DFT results

* OH-terminated α-cristobalite SiO₂(101) bearing 4.9 single Si–OH groups per square nanometer, O atom (bonded to C and Ti; one of 4 alike) of intact adsorbed Ti(OEt)4, adsorbed at an areal density of 0.61/nm²: HSE06 ΔSCF on r²SCAN+rVV10 geometries (remark: not checked against measurements) core-level O 1s binding-energy shift (relative to O bonded to C and Ti in gaseous Ti(OEt)4) 0.05 eV
* tungsten(IV) selenide (WSe₂), lattice Se atom given an initial recoil energy, 2H polytype, bonded to 3 W, 150-atom cell at 0 K, r2SCAN+rVV10 lattice, recoil about 3° off [0001] and 47° from a bonded neighbour, impact parameter 0.2 Å to the Se atom 3.3 Å ahead, single trajectory at 42.8 eV recoil energy: r²SCAN molecular dynamics potential energy relative to the perfect crystal at 5.55 fs 3.09 eV, potential energy relative to the perfect crystal at 9.05 fs 8.29 eV, potential energy relative to the perfect crystal at 12.86 fs 14.80 eV, potential energy relative to the perfect crystal at 18.88 fs 22.64 eV, potential energy relative to the perfect crystal at 27.62 fs 17.97 eV, potential energy relative to the perfect crystal at 41.89 fs 9.94 eV
* boundary diffusion of Ta in hcp Ru along the (101̄3)[12̄10] symmetric tilt boundary: RPBE (remark: the same calculation in r2SCAN missed its lab check) vacancy-mediated migration barrier of substitutional Ta on Ru sites along [12̄10], as an Ta–vacancy pair 1.36 eV, vacancy-mediated migration barrier of substitutional Ta on Ru sites along [303̄2̄], as an Ta–vacancy pair 2.83 eV
* breaking of the Si-O bond of Si(OH)₃-OH with H₃PO₄ as the aqueous etchant, no additional explicit waters, 1 M etchant, associative pathway: B3LYP-D4/C-PCM (remark: this method missed its lab check) G(top) − G(bottom) at 25 °C for the two points that set the ωB97M-V barrier 63.3 kJ/mol
* Si(100)-(2×1), with one H on each dimer atom, band of the C-C stretch of CH3 bonded to C (mixed with the N-C stretch of CH3 bonded to N; N-C stretch of CH2 bonded to C and N; the 2nd highest in wavenumber of 3 such; one mode per cell) at the reacting site after the step Si-H* + Hf(NEtMe)4 → Si-Hf(NEtMe)3* + HNEtMe, 1.2 nm² cell: GGA-PBEsol (remark: not checked against measurements; the product may have lower forms) IR band intensity per simulation cell (electric field along the surface normal) 0.2 km/mol
* the aqueous cleavage of the Ta-O bond of TaO(OH)2-OTaO(OH)2 (a cluster model of Ta2O5) by F⁻, 4 further explicit waters, etchant at 1 mol/L, a path on which the metal first binds the new group: ωB97M-V/C-PCM//B3LYP-D4 (remark: this method missed its lab check; the change with temperature is unreliable; the metal has fewer neighbors than in many solids, so may react far more easily than its film; the metal may hold too few waters; ωB97M-V's barriers on metals are below measured ones; forms with a further bridge, which can be much lower, were left out) log10 k (Eyring, per bond, k in s⁻¹, 80 °C, 1 M etchant) 2.2
* gas-phase ion-pair formation e⁻ + CH2NMe2 → NMe2⁺ (rearranged) + CH2⁻ + e⁻, parent molecule: dimethylaminomethyl radical: r²SCAN-D4//ωB97X-D3(BJ) (remark: not checked against measurements) 0 K thermochemical threshold energy 9.28 eV
* aminated monoclinic HfO2(001), with 3.8 bridging NH2 and 3.8 bridging OH per nm², band of the bend of OH bonded to two Hf and Mo (the lower in wavenumber of 2 such; 2 modes per cell) at the reacting site after the step N-H* + MoO2Cl2 → N-MoO2Cl* + HCl, 1.1 nm² cell: r²SCAN+rVV10 (remark: the product may have lower forms; less sure, as it couples to atoms that were held) share of the assigned vibration in the band 45 %